DFT results

crystal, case, functional, remark, reaction threshold energy from thermochemistry at 0 K [eV]
the gas-phase ion-pair formation e⁻ + Ir(acac)(chd) → Ir(chd)⁺ + acac⁻ + e⁻, "acac: acetylacetonato, chd: 1,3-cyclohexadiene", PBE0-D3(BJ)//ωB97X-D3(BJ), not checked against measurements, 8.48
gas-phase dissociative electron attachment e⁻ + WCl5(OiPr) → WCl4(OiPr)⁻ + Cl, -, B2GP-PLYP-D3(BJ)//ωB97X-D3(BJ), not checked against measurements, -0.12
the gas-phase dissociative ionization e⁻ + Sn(OH)2 → Sn(OH)⁺ + OH + 2 e⁻, -, ωB97M-V//ωB97X-D3(BJ), not checked against measurements, 10.76
dissociative ionization of gaseous Se(SiH3)Cl into Se(SiH3) + Cl⁺ + 2 e⁻ by electron impact, -, ωB97M-V//ωB97X-D3(BJ), not checked against measurements, 15.51
dissociative ionization of gaseous ReO3Cl into ReO3 + Cl⁺ + 2 e⁻ by electron impact, -, CCSD(T)//ωB97X-D3(BJ), not checked against measurements; some of this molecule's thresholds have a large triples correction, 17.05
gas-phase DEA channel Co(CO)(NO)(PH3) + e⁻ → Co(CO)(PH3)⁻ + NO, -, ωB97M-V//ωB97X-D3(BJ), not checked against measurements; spin-contaminated; a ground state's spin is unsure; a structure keeps a stray imaginary mode, 1.65
dissociative electron capture by gaseous NbOF to give NbO + F⁻, -, ωB97M-V//ωB97X-D3(BJ), not checked against measurements, 2.52
gas-phase dissociative ionization e⁻ + EtCOMe → CH3CO⁺ + C2H5 + 2 e⁻, parent molecule: 2-butanone, r2SCAN-D4//ωB97X-D3(BJ), -, 10.29
gas-phase dissociative ionization e⁻ + SiH2(OEt) → SiH(OEt) + H⁺ + 2 e⁻, -, CCSD(T)//ωB97X-D3(BJ), not checked against measurements, 15.89
the gas-phase dissociative ionization e⁻ + TeH(NHMe) → TeH⁺ + NHMe + 2 e⁻, -, B2GP-PLYP-D3(BJ)//ωB97X-D3(BJ), not checked against measurements, 10.84
I atom elimination from ZrClI upon gas-phase electron capture to leave the ZrCl⁻ anion, -, ωB97M-V//ωB97X-D3(BJ), not checked against measurements, 2.68
F atom elimination from YOF upon gas-phase electron capture to leave the YO⁻ anion, -, ωB97M-V//ωB97X-D3(BJ), not checked against measurements, 4.68
the gas-phase dissociative ionization e⁻ + InHEt2 → InHEt + C2H5⁺ + 2 e⁻, -, PBE0-D3(BJ)//ωB97X-D3(BJ), not checked against measurements, 10.49
polar dissociation of an isolated ZrCl2(OH)2 molecule to ZrCl2(OH)⁺ and OH⁻ by electron impact, -, ωB97M-V//ωB97X-D3(BJ), not checked against measurements, 11.07
the gas-phase dissociative ionization e⁻ + BiPh → Bi + Ph⁺ + 2 e⁻, -, CCSD(T)//ωB97X-D3(BJ), not checked against measurements, 10.41
gas-phase dissociative electron attachment e⁻ + GeMe3Br → GeMe3 + Br⁻, -, PBE0-D3(BJ)//ωB97X-D3(BJ), not checked against measurements, 0.61